1. MoO2Sc (No. 15): r2SCAN+U+rVV10 total magnetic moment per atom 0.00 μ_B/atom
2. CGeV3 (No. 63): DFT-r2SCAN heat of formation -0.54 eV per atom
3. AlGa2Te3 (No. 12): r2SCAN+rVV10 mean atomic volume 30.9 Å3/atom
4. chalcopyrite CuGaSe2 (I-42d): r2SCAN+rVV10 heat of formation -0.56 eV per atom; vs measured: formation enthalpy = -316.6 kJ/mol
5. FeCo7 (Fm-3m): DFT-r2SCAN mean atomic volume 11.0 Å3/atom
6. CsCa(N3)3·H2O (No. 2): DFT-r2SCAN total magnetic moment per atom 0.00 μ_B/atom
7. Se2Te4V3 (No. 12): r2SCAN+rVV10 mass density 6.20 g cm⁻³, E_hull (compound itself excluded from the hull) 95 meV atom⁻¹, cohesive energy per atom 3.95 eV per atom, DOS at EF 0.35 per eV per atom
8. henmilite (B2Ca2CuH12O12): r2SCAN+rVV10 G 24 GPa, Young modulus 62 GPa
9. Nb6Mo5Rh (Immm): PBEsol+DMFT at 600 K with a fixed double counting, paramagnetic DMFT bandgap Eg in the PM phase 0.0 eV, DMFT mass enhancement 1.10, γ_DMFT per f.u. 17.4 mJ/(mol K²), maximum DMFT instantaneous local moment √⟨m_z²⟩ 1.74 μ_B, largest long-lived local moment along one axis in paramagnetic DMFT 0.10 μ_B
10. Cu2O7Sr2TlY (No. 123): DFT-r2SCAN computed Eg^dir 1.05 eV
11. KNa2YI6 (R3): r2SCAN+rVV10 compression modulus 15 GPa
12. CoFe5 (No. 65): DFT-r2SCAN heat of formation -0.09 eV per atom
13. La2Zr2O7 (Fd-3m): DFT-r2SCAN total magnetic moment per atom 0.00 μ_B/atom
14. Hf2PbC (P63/mmc): the RPA on the bulk modulus (on r2SCAN's orbitals) bulk modulus K calculated within the RPA 140 GPa
15. Ca5Al2Sb6 (Pbam): DFT-HSE06 computed Eg^dir 0.63 eV, computed band gap in the presence of spin-orbit coupling 0.55 eV; vs measured: band gap = 0.5 eV, optical gap = 0.65 eV (Ca5Ga2As6 type, optical absorption)
16. Fe3(SO4)4·2H2O (No. 14): r2SCAN+U mass density 3.14 g cm⁻³, E_hull (compound itself excluded from the hull) 4 meV atom⁻¹
17. Cu2O4Y (No. 15): G0W0@HSE06 spin-conserving Eg^dir (G0W0/HSE06) 2.39 eV, CBM exchange splitting (G0W0, HSE06 starting point) 0.00 eV, Eg (G0W0/HSE06) 2.29 eV, splitting between majority- and minority-spin valence band edges in HSE06-based G0W0 0.00 eV
18. Co2Si (Pnma): revTPSS (remark: the magnetic order is undecided) total magnetic moment per atom 0.25 μ_B/atom
19. tricarbon tetranitride (No. 176): DFT-r2SCAN mass density 3.56 g cm⁻³, E_hull (compound itself excluded from the hull) 528 meV atom⁻¹, cohesive energy per atom 5.48 eV per atom; vs measured: C3N4 (cubic (c-C3N4), primitive): density = 2.62 g/cm³ (X-ray density, recovered to ambient, X-ray diffraction)
20. AgMg2AlSe4 (Pmn21): DFT-r2SCAN mean atomic volume 25.5 Å3/atom
21. AlNV2 (No. 194): r2SCAN+DMFT at 600 K with a fixed double counting, paramagnetic DMFT bandgap Eg in the PM phase 0.0 eV, DMFT mass enhancement 1.28, γ_DMFT per f.u. 6.4 mJ/(mol K²), maximum DMFT instantaneous local moment √⟨m_z²⟩ 1.81 μ_B, largest long-lived local moment along one axis in paramagnetic DMFT 0.18 μ_B
22. orthorhombic bismuth manganese trioxide: DFT-r2SCAN heat of formation -1.66 eV per atom
23. MnNi2 (No. 123): DFT-r2SCAN largest site-resolved magnetic moment 3.57 μ_B, saturation magnetic polarisation Js 0.99 T, absolute DOS spin polarization at EF 25 %, energy advantage of parallel spin alignment over the best alternative arrangement -60 meV per magnetic atom
24. Ga3Sb3Ti10 (No. 189), (10-12)-oriented surface: DFT-r2SCAN work function 4.19 eV